Computed values

Compound; Case; Method; Remark; IR intensity per cell from the dynamic dipole normal to the surface [km/mol]
Rh(111) (clean); band of the symmetric Rh-C stretch of CH3 bonded to three Rh (one mode per cell) at the reacting site after the step InMe3 → InMe2* + Me*, 1.0 nm² cell; r2SCAN+rVV10; "not checked against measurements; the product may have lower forms"; 0.2
α-cristobalite SiO2(101) slab bearing 4.9 single silanols (≡Si-OH) per square nanometer of surface; "band of the bend of OH bonded to Si (mixed with the Si-O stretch of OH bonded to Si; motion of the slab's own bonds; one mode per cell) at the reacting site after the step O-MoOCl3* + H2S → O-MoOCl2(SH)* + HCl (earlier: MoOCl4 binds at O-H and loses Cl as HCl), 1.6 nm² cell"; r2SCAN+rVV10; "not checked against measurements; the product may have lower forms; less sure, as it couples to atoms that were held"; 39